Calculated properties

At the r2SCAN level, ZnCdSn3O8 (space group Cm) (remark: doubtful: the cell and its end members may not have kept one structure) shows a Cd2Sn3O8–Zn2Sn3O8 mixing energy (C2/m endmembers as reference) of 9.352 meV atom⁻¹.